Simulation summary

Within r2SCAN (Freysoldt), the C impurity in Al34Ga6In8N48 is found to have a (+/−) depth of 0.331 eV, a correlation energy U of 0.714 eV and an optical ionisation energy of 0.810 eV.
Within r2SCAN, Cs2Pd3Hg4Tl (space group R-3m) is found to have a formation energy of -0.29 eV/atom.
half-Heusler TiPtSn (space group F-43m) was studied in HSE06, where its calculated band gap equals 1.33 eV.
WTeSe (space group C2/m) was studied in optB86b-vdW, where its net magnetic moment equals 0.00 μB/atom.
Within PBE, a (10-13) slab of BaYAu2Ge2 (space group P-6m2) is found to have a surface energy of 0.70 J/m2.
MoH2 (space group P63mc) was studied in r2SCAN+rVV10, where its net magnetic moment equals 0.00 μB/atom.
Within r2SCAN, Lu2ScNi2 (space group R-3) is found to have a density of 8.66 g/cm³, an energy above competing phases of 10 meV/atom, a cohesive energy of 4.76 eV/atom and a states at Fermi level of 0.94 per eV per atom.
Within HSE06, ZnInF3 (space group Pm-3m) is found to have a calculated least direct gap of 3.95 eV.
A (21-32) slab of ThPt3Al2 (space group P6/mmm) was studied in r2SCAN+rVV10, where its surface energy equals 1.71 J/m2.
the 4H polytype of SiC containing 10^20.2 Al dopant atoms/cm³ after growth at 2100 °C with anion share 1 was studied in HSE06 defect energies in mass action (remark: in holes, at the solubility limit), where its log10 of the doping limit per cm³ equals 19.20.
Sr2Mg(BO3)2 (space group C2/m) was studied in r2SCAN, where its density equals 4.22 g/cm³, its energy above competing phases equals 8 meV/atom and its cohesive energy equals 6.20 eV/atom.
PbSiTeO6 (space group P312) was studied in r2SCAN+rVV10, where its net magnetic moment equals 0.00 μB/atom.
The (101) surface of Rb4Zr6SbTe11 (space group Pm) was studied in r2SCAN, where its surface energy equals 0.29 J/m2.
Within HSE06, Zn3Be2Te4Se (space group C2) is found to have a volume of 24.9 Å³/atom.
AgNbSe3 (space group Cmcm) was studied in r2SCAN+rVV10, where its net magnetic moment equals 0.00 μB/atom.
Within RPBE, a (112) slab of HoCuP2 (space group P4/nmm) (remark: on (112), nearest to Ho and P) is found to have a barrier to splitting gaseous NH3 in RPBE of 0.39 eV, a barrier to splitting adsorbed NH3 in RPBE of 1.19 eV, a transition-state energy for splitting NH3 in RPBE of 0.39 eV and an energy of NH3's fragments side by side in RPBE of 0.29 eV.
Within r2SCAN+rVV10, HfZrBr4Cl4 (space group P2/c) is found to have a density of 4.08 g/cm³, an energy above competing phases of 15 meV/atom and a cohesive energy of 4.25 eV/atom.
HfSnO4 (space group Pmn21) was studied in r2SCAN+rVV10, where its density equals 8.16 g/cm³, its energy above competing phases equals 29 meV/atom and its cohesive energy equals 6.47 eV/atom.
A (110) slab of BeTe (space group F-43m) was studied in r2SCAN+rVV10, where its ionization energy equals 5.48 eV.
Within r2SCAN+rVV10, CsBaBr3 (space group Pnma) is found to have a formation energy of -2.29 eV/atom.
LaSeF (space group P63/mmc) was studied in r2SCAN, where its volume equals 21.2 Å³/atom.
the Sn defect in Al28Ga18In2N48 (+2% strain) was studied in HSE (32% exact exchange) with Kumagai-Oba charge correction, where its (+/−) depth equals 0.124 eV, its correlation energy U equals -0.164 eV and its optical ionisation energy equals 1.51 eV.
Within PBE, MoC on 2.2 nm HfO2 and 1 nm SiO2, cap plane with 2 La, contact plane with 4 Ti is found to have a work of separation of 5.35 J/m².
Within r2SCAN+rVV10, Tl2BrF (space group I4/mcm) is found to have a calculated band gap of 1.99 eV.